DFT results

We ran ωB97X-D3(BJ) on gaseous SiOF2⁻ (doublet, anion of: difluorooxosilicon) and found that its Si-O distance is 1.549 Å, its Si-F distance (center to ligand) is 1.651 Å, its F-Si-F angle is 99 degrees and its F-Si-O angle is 117 degrees.
When a neutral Xe atom interacting with a neutral Ir atom in vacuum (pair energy minus the sum of the isolated-atom energies, lowest state found) is calculated with scalar-relativistic MP2 (remark: not checked against measurements; lacks spin-orbit coupling, which matters here), the interaction energy (2 Å apart) is 2.923 eV, the interaction energy (2.2 Å apart) is 0.586 eV, the interaction energy (2.4 Å apart) is -0.089 eV, the interaction energy (2.6 Å apart) is 0.153 eV and the interaction energy (2.8 Å apart) is -0.036 eV.